Computed values

Task: estimate the optB88-vdW result for MoSeTe in Pm.
Answer: computed band gap 0.00 eV

Task: estimate the PET-OMat-S (machine-learned potential) result for BiClHg₂ in R3m (external pressure of 1 GPa).
Answer: mean atomic volume 36.9 A^3/atom

Task: estimate the optB88-vdW result for O₅Rb₂Sn₂ in P4/mmm.
Answer: min. optical phonon freq. at Γ (imag. as negative) 82.48 cm⁻¹

Task: estimate the DFT (PBE) result for chromium mononitride in I4/mmm (remark: doubtful).
Answer: N(E) within ~0.4 eV of EF 0.536 states/eV per atom

Q: What does r2SCAN meta-GGA give for ordered Sn₀.₇₅Ge₀.₂₅O₂ in Pmmm?
A: The computed band gap is 1.09 eV.

Q: What does PET-OMat-S (machine-learned potential) give for a 2D form of SSeW?
A: The min. optical phonon freq. at Γ (imag. as negative) is 109.1 cm⁻¹.

Task: estimate the rev-vdW-DF2 result for Hf2ZrTiO8 in C222 (+4.5% biaxial strain in the (001) plane, other dimensions held) (remark: doubtful).
Answer: hole effective mass (harmonic mean over directions) 1.953 m₀

Task: estimate the DFT (PBEsol) result for CGe₄HfSi₄ in R3m (external pressure of 7.5 GPa).
Answer: mean atomic volume 17.1 A^3/atom

Task: estimate the rev-vdW-DF2 result for MoReTe₄ in P-6m2.
Answer: formation energy 0.00 eV atom⁻¹

Q: What does DFT (PBEsol) give for S₅Ta₂ in Pmmn?
A: The min. optical phonon freq. at Γ (imag. as negative) is 25.66 cm⁻¹.

Task: estimate the DFT (PBEsol) result for Ta2CN in P4/mmm.
Answer: ρ_calc 15.01 g/cc, average nearest-neighbor distance 2.205 Å, cell length a 3.118 Å, c 4.415 Å and mean bond length between the Ta site and its 6 nearest neighbours 2.206 Å

Task: estimate the DFT (PBE) result for a sheet of InGaS2.
Answer: mean 2D Young's modulus 61.76 N/m